Calculated properties

When gaseous ZnCl(dmae) (name: chloro(2-dimethylaminoethoxo)zinc) is calculated with G0W0@ωB97X-D3(BJ)//ωB97X-D3(BJ) (remark: not checked against measurements), the binding energy of occupied level 14 (counted from the highest, with levels of like energy grouped) is 16.4 eV, the binding energy of occupied level 15 (counted from the highest, with levels of like energy grouped) is 16.7 eV, the binding energy of occupied level 16 (counted from the highest, with levels of like energy grouped) is 16.9 eV, the binding energy of occupied level 17 (counted from the highest, with levels of like energy grouped) is 17.1 eV, the binding energy of occupied level 18 (counted from the highest, with levels of like energy grouped) is 17.6 eV and the binding energy of occupied level 19 (counted from the highest, with levels of like energy grouped) is 19.9 eV.
When gaseous Al(NEt2) (name: (diethylamido)aluminium) is calculated with G0W0@ωB97X-D3(BJ)//ωB97X-D3(BJ) (remark: not checked against measurements), the binding energy of occupied level 14 (counted from the highest, with levels of like energy grouped) is 24.6 eV and the binding energy of occupied level 15 (counted from the highest, with levels of like energy grouped) is 27.3 eV.
We ran G0W0@ωB97X-D3(BJ)//ωB97X-D3(BJ) on gaseous SnCl3(NC4H8) (name: trichloro(pyrrolidino)tin) (remark: not checked against measurements) and found that its binding energy of occupied level 14 (counted from the highest, with levels of like energy grouped) is 17.0 eV, its binding energy of occupied level 15 (counted from the highest, with levels of like energy grouped) is 17.7 eV, its binding energy of occupied level 16 (counted from the highest, with levels of like energy grouped) is 19.6 eV, its binding energy of occupied level 17 (counted from the highest, with levels of like energy grouped) is 19.8 eV, its binding energy of occupied level 18 (counted from the highest, with levels of like energy grouped) is 23.7 eV and its binding energy of occupied level 19 (counted from the highest, with levels of like energy grouped) is 24.3 eV.